## BaInP (P3m1)
HSE06 hybrid DFT results
computed band gap: 0.75 eV

## SnTl2Cl2F2 (I4/mmm)
HSE06 hybrid DFT results
computed band gap: 2.34 eV

## Y6C2SeS3 (C2/m)
HSE06 hybrid DFT results
computed band gap: 0.00 eV

## Au4In2Si (P21/m)
HSE06 hybrid DFT results
computed band gap: 0.00 eV

## GdPoI (Pmmn)
HSE06 hybrid DFT results
computed band gap: 1.65 eV

## TbBS3 (Pna21)
HSE06 hybrid DFT results
remark: 4f levels left out
computed band gap: 3.30 eV

## C16H11N2OP (P-1)
HSE06 hybrid DFT results
computed band gap: 3.94 eV

## Tl5Te2Cl (I4/mcm)
r²SCAN+rVV10 results
computed band gap: 0.12 eV